Q: What does DFT-r2SCAN give for CsTiTaO5 in C2/m, #12?
A: The modulus of rigidity (G) is 39.6 GPa and the modulus of elasticity is 102 GPa.

Q: What does DFT-r2SCAN give for AlF3 in Pm-3m?
A: The modulus of rigidity (G) is 84 GPa and the modulus of elasticity is 210 GPa.

Q: What does r²SCAN+rVV10 give for KBeP in P4/nmm, #129?
A: The modulus of rigidity (G) is 24.9 GPa and the modulus of elasticity is 59.7 GPa.

Task: estimate the r²SCAN+rVV10 result for HgAuI3 in Cc, #9.
Answer: modulus of rigidity (G) 5 GPa and modulus of elasticity 14 GPa

Q: What does DFT-PBE give for DyMg3 in P6_3/mmc, #194?
A: The modulus of rigidity (G) is 18 GPa and the modulus of elasticity is 47 GPa.

Task: estimate the DFT-r2SCAN result for ScAlSi in Cmcm, #63.
Answer: modulus of rigidity (G) 73 GPa and modulus of elasticity 177 GPa

Task: estimate the DFT-r2SCAN result for HfCo6BP3 in P-6m2, #187.
Answer: modulus of rigidity (G) 124.7 GPa and modulus of elasticity 320 GPa

Task: estimate the DFT-PBE result for PrRhIn in P-62m (no spin).
Answer: modulus of rigidity (G) 30 GPa and modulus of elasticity 80 GPa

Q: What does DFT-r2SCAN give for TaMnP in Pnma, #62?
A: The modulus of rigidity (G) is 125 GPa and the modulus of elasticity is 311 GPa.

Q: What does DFT-PBE give for D022 vanadium trialuminide?
A: The modulus of rigidity (G) is 99 GPa and the modulus of elasticity is 233 GPa.

Q: What does r²SCAN+rVV10 give for TlCuS in Pnma, #62?
A: The modulus of rigidity (G) is 21 GPa and the modulus of elasticity is 55 GPa.

Task: estimate the DFT-r2SCAN result for Pd3Zn in I4/mmm, #139.
Answer: modulus of rigidity (G) 41 GPa and modulus of elasticity 114 GPa